{"formula": "interstitial O in a non-crystalline In-Ga-Zn mixed oxide (In:Ga:Zn = 2:1:2 by moles of metal)", "case": "at a site where it rests at charge 0 as a peroxide ion, with O bonded to Ga at 1.88 Å, Zn at 2.01 Å, and O bonded to In at 2.12 Å, Zn at 2.16 Å, In at 2.50 Å, Fermi level at the conduction band minimum, against ½O2", "xc": "DD-PBE0", "remark": "a learned potential made the glass; not checked against measurements, and a related check on crystals missed; a single hole may be bound too weakly; one site in one model", "ΔE_f (charge -1) [eV]": 0.24}